Computed values

Within DFT-HSE06, the hydrogen–nitrogen complex (H_i–N_i) in monoclinic HfO2 (space group P21/c) (charge -1, spin 1/2, about C1 symmetry, nucleus: O with 1 N at 2.06 Å, 3 Hf at 2.09 to 2.15 Å and 1 H at 2.26 Å, 2.06 Å from the atom with the most spin) (remark: this charge is never the stable one) is found to have a ¹⁷O principal hyperfine coupling constant (smallest in magnitude) of 0.17 MHz, a ¹⁷O HFC principal value A_ii (second largest in magnitude) of 0.54 MHz, a ¹⁷O A-tensor eigenvalue of largest magnitude of -174 MHz and an A_iso^core(¹⁷O) of 50.4 MHz.
The lithium interstitial in α-quartz SiO2 (charge 0, spin 1/2, about C1 symmetry, nucleus: O with 2 Si at 1.60 to 1.76 Å and 1 Li at 1.82 Å, 1.76 Å from the atom with the most spin) was studied in DFT-HSE06 (remark: this charge is never the stable one; its structure isn't quite that of the measured centre), where its ¹⁷O principal hyperfine coupling constant (smallest in magnitude) equals -161 MHz, its ¹⁷O HFC principal value A_ii (second largest in magnitude) equals -162 MHz, its ¹⁷O A-tensor eigenvalue of largest magnitude equals -204 MHz and its A_iso^core(¹⁷O) equals 8.31 MHz.